Computed values

According to r2SCAN+rVV10, ScBiTe3 [R3m, no. 160] has an E_form of -0.83 eV atom⁻¹. At the DFT (r2SCAN) level, VPd6Tl [Fm-3m] shows a largest atomic magnetic moment of 2.03 μB, a net magnetization of 0.17 T, a magnitude of the spin polarisation P at the Fermi energy of 34 % and a ferromagnetic stabilization energy relative to the lowest competing magnetic order of 10 meV per magnetic atom. According to r2SCAN+rVV10, Li2PdO6H6 [P-3, no. 147] has a crystallographic density D_x of 3.43 g/cc, an energy above the convex hull of competing phases of -1 meV atom⁻¹ and an atomization energy per atom of 3.82 eV atom⁻¹. At the DFT (r2SCAN) level, NbSiO4 [P1, no. 1] (spin-paired calculation) shows an atomic volume of 12.9 Å³ per atom.